## SiHMe3 adsorbed on Si(100)-(2×1), with one F on each dimer atom, coverage 0.85 per nm², intact
r²SCAN+rVV10 results
remark: at best metastable, as a reacted form is lower in r2SCAN+rVV10
shortest nonbonded distance from adsorbate Si to surface F: 3.23 Å
largest change in Si-H bond length on adsorption: 0.025 Å